Simulation summary

When an O atom (bonded to C; accepting an H bond from O) of intact adsorbed hexafluoroacetylacetone (enol) on clean Cu<sub>2</sub>O(111) (areal coverage of 0.81 per square nanometer) is calculated with PBEsol ΔSCF on r2SCAN+rVV10 geometries (remark: not checked against measurements; another termination may be more stable; the surface is metastable, as it has a lower form; includes a rearrangement of the slab; at best metastable, as a reacted form is lower; less sure, as electrons probably drifted into a level that the hole pulls down), the core-level O 1s binding-energy shift (relative to O bonded to C in gaseous Hhfac) is -2.65 eV. When an O atom (neighbours Ga at 1.87 Å (which has 4 O), Zn at 1.96 Å (4 O), Zn at 2.04 Å (5 O), Zn at 2.08 Å (4 O)) in amorphous In-Ga-Zn oxide (In:Ga:Zn = 5:1:3) (defect-free, quenched sample 5) is calculated with HSE06 ΔSCF on r2SCAN geometries (remark: not checked against measurements; a learned potential made the glass), the core-level O 1s binding-energy shift (relative to its element's mean in the defect-free film) is 0.73 eV. We ran r2SCAN ΔSCF on an O atom (of a hydroxyl; neighbours Ga at 1.85 Å (which has 4 O), Zn at 2.13 Å (5 O); H at 0.981 Å; 0.98 Å from the defect) at interstitial H (charge -1; as a hydroxyl; nearest metals Ga at 2.3 Å, Ga at 2.5 Å, Ga at 2.6 Å, Zn at 2.7 Å and Ga at 2.9 Å) in amorphous ternary oxide containing gallium and zinc in a mole ratio of 5 to 1 (remark: a learned potential made the glass; metals trap two of the electrons; without the cell's charged background, about 0.2 eV higher per unit of positive charge) and found that its core-level O 1s binding-energy shift (relative to its element's mean in the defect-free film) is 0.70 eV. We ran LAK ΔSCF on r2SCAN geometries on the O atom (of those within 4 Å) whose 1s level changes most at interstitial H (charge -1) in In-Ga-Zn oxide (amorphous, 3:2:1 metal atomic ratio) (remark: not checked against measurements; a learned potential made the glass; without the cell's charged background, about 0.2 eV higher per unit of positive charge; some sites aren't minima in HSE06; some sites include a lasting rearrangement of the glass; most sites probably have a lower form) and found that its core-level O 1s binding-energy shift (relative to its element's mean in the defect-free film, mean over 32 sites) is -0.24 eV, its core-level O 1s binding-energy shift (relative to its element's mean in the defect-free film, lowest of 32 sites) is -0.88 eV, its core-level O 1s binding-energy shift (relative to its element's mean in the defect-free film, highest of 32 sites) is 0.77 eV, its core-level O 1s binding-energy shift (relative to its element's mean in the defect-free film, mean over the 7 sites where it's bonded to 2 In and 1 Ga) is -0.22 eV, its core-level O 1s binding-energy shift (relative to its element's mean in the defect-free film, mean over the 5 sites where it's bonded to 2 In and 2 Ga) is -0.03 eV and its core-level O 1s binding-energy shift (relative to its element's mean in the defect-free film, mean over the 6 sites where it's bonded to 3 In and 1 Zn) is -0.45 eV. We ran HSE06 ΔSCF on r2SCAN geometries on an O atom (neighbours Ga at 1.88 Å (which has 4 O), Zn at 1.97 Å (4 O), In at 2.22 Å (5 O), In at 2.33 Å (5 O); 2.85 Å from the defect) at interstitial H (charge -1; as H on metal; nearest metals In at 1.8 Å, Zn at 2.7 Å, In at 2.9 Å, In at 3.3 Å and Ga at 3.3 Å) in In-Ga-Zn oxide (amorphous, 10:1:1 metal atomic ratio) (remark: not checked against measurements; a learned potential made the glass; the structure isn't a minimum in HSE06; usually not the lowest form at this charge; without the cell's charged background, about 0.2 eV higher per unit of positive charge) and found that its core-level O 1s binding-energy shift (relative to its element's mean in the defect-free film) is 0.52 eV. When an O atom (bonded to 1 H at 0.97 Å and 2 In at 2.09 to 2.17 Å; bonded to the added H; 0.9 Å into the amorphous InGaZnO4 from the interface) at a Ga vacancy with added 3 H (charge 0; 3.0 Å into the amorphous InGaZnO4 from the interface) in a stack of amorphous InGaZnO<sub>4</sub> capped with amorphous SiO<sub>2</sub> is calculated with r2SCAN ΔSCF on HSE06 geometries (remark: atoms' shifts narrowly missed their lab check; one small model of the interface; includes a wider rearrangement of the stack; an unsure alignment; atoms move off their sites), the core-level O 1s binding-energy shift (relative to the same atom without the defect) is 1.37 eV. When an O atom (in C2H3O2; bonded to C; accepting an H bond from O) of reacted acetic acid (split into C2H3O2 (on Hf) and H (on O)) on bare amorphous HfO2 (coverage 0.84 per nm²) is calculated with PBEsol ΔSCF on r2SCAN+rVV10 geometries (remark: not checked against measurements; one small patch, and a learned potential made the glass; other products may be lower), the core-level O 1s binding-energy shift (relative to O bonded to C in gaseous AcOH) is -1.22 eV. We ran PBEsol ΔSCF on r2SCAN+rVV10 geometries on a surface O atom (bonded to 4 La; 0.9 Å below the adsorbate-free surface's top heavy atom) beside reacted SiMe3Cl (split into C3H9Si (on O) and Cl (on La)) on bare hexagonal La2O3(0001) (coverage 0.83 per nm²) (remark: its lab check passed, but had no case like this; the substrate's O line converged slowly; other products may be lower; a little less sure, as it converged slowly) and found that its core-level O 1s binding-energy shift (relative to the substrate's own line) is -0.10 eV. We ran PBEsol ΔSCF on HSE06 geometries on an O atom (bonded to 2 Si at 1.61 Å with an angle of 173°; 3.1 Å from the defect's centre; 2.5 Å into the amorphous SiO2 from the interface at the Ga face (0001) of GaN) at a Ga dangling bond (backed by three N) with added F (charge 0; at the interface at the Ga face (0001) of GaN) in a stack of SiO2 on the polar faces of GaN (remark: atoms' shifts narrowly missed their lab check; one small model of the interface) and found that its core-level O 1s binding-energy shift (relative to the same atom without the defect) is -0.15 eV, its initial-state part of the O 1s shift (relative to the same atom without the defect) is -0.21 eV and its final-state (screening) part of the O 1s shift (relative to the same atom without the defect) is 0.06 eV. When the (Ti<sub>Hf</sub> + P<sub>Si</sub>) complex in hafnon (HfSiO<sub>4</sub>) (charge +1, atom: O with 1 P at 1.53 Å, 1 Hf at 2.18 Å and 1 Ti at 2.43 Å, 1.5 Å from the defect) is calculated with HSE06 ΔSCF on r2SCAN geometries (remark: such values missed their lab check), the core-level O 1s binding-energy shift (relative to the perfect crystal) is 1.12 eV. When an O atom (of a hydroxyl; neighbours In at 2.18 Å (which has 6 O), In at 2.19 Å (6 O); H at 0.967 Å; 0.97 Å from the defect) at an O vacancy holding two H (charge +2; as one H on metal and a hydroxyl; the missing O was bonded to 2 In and 2 Zn; nearest metals Zn at 1.9 Å, In at 2.4 Å, Zn at 2.7 Å, In at 2.7 Å and Zn at 3.1 Å) in amorphous ternary oxide containing indium and zinc in a mole ratio of 1 to 2 is calculated with HSE06 ΔSCF on r2SCAN geometries (remark: a learned potential made the glass; without the cell's charged background, about 0.2 eV higher per unit of positive charge), the core-level O 1s binding-energy shift (relative to its element's mean in the defect-free film) is 1.55 eV. We ran PBEsol ΔSCF on HSE06 geometries on an O atom (bonded to 2 Si at 1.63 to 1.64 Å with an angle of 129°; 2.7 Å from the defect's centre; 0.5 Å into the amorphous SiO2 from the interface) at N on C's site with added H (charge 0; 2.1 Å into the 4H-SiC from the interface) in a stack of SiO2 on 4H-SiC(11-20) (remark: atoms' shifts narrowly missed their lab check; one small model of the interface) and found that its core-level O 1s binding-energy shift (relative to the same atom without the defect) is 0.22 eV, its initial-state part of the O 1s shift (relative to the same atom without the defect) is 0.03 eV and its final-state (screening) part of the O 1s shift (relative to the same atom without the defect) is 0.19 eV. When an O atom (bonded to H and C, and to Al of the surface; accepting an H bond from O, donating an H bond to O) of intact adsorbed EtOH on hydroxylated α-Al<sub>2</sub>O<sub>3</sub>(1-102) substrate with 4.1 × 10¹⁴ terminal and 4.1 × 10¹⁴ bridging OH groups per cm² (areal coverage of 0.82 per square nanometer) is calculated with PBEsol ΔSCF on r2SCAN+rVV10 geometries (remark: not checked against measurements), the core-level O 1s binding-energy shift (relative to O bonded to H and C in gaseous EtOH) is -0.57 eV. We ran r2SCAN ΔSCF on HSE06 geometries on an O atom (bonded to 1 Si at 1.64 Å, 1 Hf at 2.21 Å and 1 Zr at 2.21 Å; 4.5 Å from the defect's centre; 0.9 Å into the amorphous Hf0.5Zr0.5O2 from the interface) at an O vacancy (charge 0; 3.1 Å into the amorphous SiO2 from the interface) in a stack of amorphous SiO<sub>2</sub> capped with amorphous Hf<sub>0.5</sub>Zr<sub>0.5</sub>O<sub>2</sub> (remark: atoms' shifts narrowly missed their lab check; one small model of the interface) and found that its core-level O 1s binding-energy shift (relative to the mean line inside the amorphous Hf0.5Zr0.5O2 without the defect) is 0.92 eV. We ran PBEsol ΔSCF on HSE06 geometries on an O atom (bonded to 2 Al at 1.70 to 1.71 Å with an angle of 137°; 6.1 Å from the defect's centre; 3.6 Å into the amorphous Al2O3 from the other interface) at an O vacancy (charge 0; 6.7 Å into the amorphous Al2O3 from the interface) in a stack of Al<sub>2</sub>O<sub>3</sub>/Si(001) interface (remark: atoms' shifts narrowly missed their lab check; one small model of the interface; includes a wider rearrangement of the stack) and found that its core-level O 1s binding-energy shift (relative to the same atom without the defect) is -0.12 eV, its initial-state part of the O 1s shift (relative to the same atom without the defect) is -0.11 eV and its final-state (screening) part of the O 1s shift (relative to the same atom without the defect) is -0.01 eV. We ran r2SCAN ΔSCF on r2SCAN+rVV10 geometries on an O atom (in C2H3O2; bonded to C, and to In of the surface) of reacted acetic acid (split into C2H3O2 (on In) and H (on O)) on (111) facet of In<sub>2</sub>O<sub>3</sub> in the bixbyite structure, hydroxylated to 3.4 bridging OH per nm² (areal coverage of 0.56 per square nanometer) (remark: not checked against measurements; other products may be lower) and found that its core-level O 1s binding-energy shift (relative to O bonded to C in gaseous AcOH) is -2.02 eV, its initial-state part of the O 1s shift (relative to O bonded to C in gaseous AcOH) is -0.14 eV and its final-state (screening) part of the O 1s shift (relative to O bonded to C in gaseous AcOH) is -1.88 eV. When an O atom (neighbours Ga at 1.83 Å (which has 4 O), Ga at 1.86 Å (4 O), Ga at 1.96 Å (6 O); 3.93 Å from the defect) at an O vacancy with one H 2.4 Å away (charge -1; as H on metal; the missing O was bonded to 4 Ga; the metals nearest to the vacant site are Ga at 1.2 Å, Ga at 1.5 Å, Ga at 3.2 Å, Ga at 3.4 Å and Ga at 3.4 Å) in amorphous form of Ga<sub>2</sub>O<sub>3</sub> is calculated with LAK ΔSCF on r2SCAN geometries (remark: not checked against measurements; a learned potential made the glass; metals trap two of the electrons; without the cell's charged background, about 0.2 eV higher per unit of positive charge), the core-level O 1s binding-energy shift (relative to its element's mean in the defect-free film) is -0.57 eV. When the (Y<sub>Sn</sub> + Y<sub>Sn</sub>) complex in romarchite (SnO) (charge 0, atom: O with 2 Y at 2.10 to 2.17 Å, 1 Sn at 2.31 Å and 1 O at 2.70 Å, part of the defect) is calculated with r2SCAN ΔSCF (remark: such values missed their lab check), the core-level O 1s binding-energy shift (relative to the perfect crystal) is -0.73 eV, the initial-state part of the O 1s shift (relative to the perfect crystal) is -0.99 eV and the final-state (screening) part of the O 1s shift (relative to the perfect crystal) is 0.26 eV. When the (Mg<sub>Ti</sub> + Al<sub>Ti</sub>) complex in antiferrodistortive SrTiO<sub>3</sub> (charge -1, atom: O with 1 O at 1.54 Å, 1 Al at 1.87 Å and 2 Sr at 2.45 to 2.46 Å, 1.9 Å from the defect) is calculated with r2SCAN ΔSCF (remark: such values missed their lab check; less sure, as charge may have moved towards the hole), the core-level O 1s binding-energy shift (relative to the same site in the perfect crystal) is 2.46 eV, the core-level O 1s binding-energy shift (relative to the mean over O's sites in the perfect crystal) is 2.47 eV and the final-state (screening) part of the O 1s shift (relative to the same site in the perfect crystal) is 0.39 eV. We ran HSE06 ΔSCF on r2SCAN+rVV10 geometries on an O atom (in C2H5OSi; bonded to C and Si) of the adsorbed product of the step O-H* + (O)2Si(OEt)2* → (O)3Si(OEt)* + EtOH (earlier: Si(OEt)4 binds at O-H and loses OEt as EtOH, then the grafted group loses OEt as EtOH to another O-H) on am-SiO<sub>2</sub> with a surface OH concentration of 4.1 per nm² (areal coverage of 0.69 per square nanometer) (remark: not checked against measurements; one small patch, and a learned potential made the glass; the surface is metastable, as it has a lower form; the product may have lower forms) and found that its core-level O 1s binding-energy shift (relative to O bonded to C and Si in gaseous Si(OEt)4) is 0.26 eV. We ran r2SCAN ΔSCF on an O atom (neighbours Zn at 1.93 Å (which has 4 O), Zn at 1.97 Å (4 O), In at 2.15 Å (5 O), In at 2.24 Å (6 O)) in amorphous ternary oxide containing indium and zinc in a mole ratio of 1 to 3 (quenched, defect-free, sample ID 6) (remark: not checked against measurements; a learned potential made the glass) and found that its core-level O 1s binding-energy shift (relative to its element's mean in the defect-free film) is 0.59 eV. When a random atom in amorphous ternary oxide containing indium and gallium in a mole ratio of 1 to 1 (defects: none) is calculated with LAK ΔSCF on r2SCAN geometries (remark: not checked against measurements; a learned potential made the glass), the core-level O 1s binding-energy shift (relative to its element's mean in the defect-free film, mean over the 7 sites where it's bonded to 3 In) is -0.57 eV, the core-level O 1s binding-energy shift (relative to its element's mean in the defect-free film, mean over the 6 sites where it's bonded to 3 In and 1 Ga) is 0.14 eV, the core-level O 1s binding-energy shift (relative to its element's mean in the defect-free film, mean over the 3 sites where it's bonded to 4 In) is -0.03 eV and the core-level O 1s binding-energy shift (relative to its element's mean in the defect-free film, mean over the 17 sites where it's bonded to 1 In and 2 Ga) is 0.16 eV. When an O atom (in C4H11O3Si; bonded to C and Si) of the adsorbed product of the step O-Si(OEt)3* + H2O → O-Si(OH)(OEt)2* + EtOH (earlier: Si(OEt)4 binds at O-H and loses OEt as EtOH) on am-InGaZnO<sub>4</sub> with a surface OH concentration of 6.9 per nm² (areal coverage of 0.86 per square nanometer) is calculated with PBEsol ΔSCF on r2SCAN+rVV10 geometries (remark: not checked against measurements; one small patch, and a learned potential made the glass; the surface is metastable, as it has a lower form; the product may have lower forms), the core-level O 1s binding-energy shift (relative to O bonded to C and Si in gaseous Si(OEt)4) is -1.19 eV. We ran HSE06 ΔSCF on r2SCAN+rVV10 geometries on an O atom (bonded to O, and to Si of the surface; O-O 1.51 Å, O-surface Si 1.76 Å) of intact adsorbed O2 on Si0.5Ge0.5(100)-(2×1), with one Cl on each dimer atom (coverage 0.82 per nm²) (remark: not checked against measurements; one random arrangement of the alloy; at best metastable, as a reacted form is lower; a bond of the surface opens; less sure, as electrons probably drifted into a level that the hole pulls down) and found that its core-level O 1s binding-energy shift (relative to O bonded to 2 H in gaseous H2O) is -2.67 eV.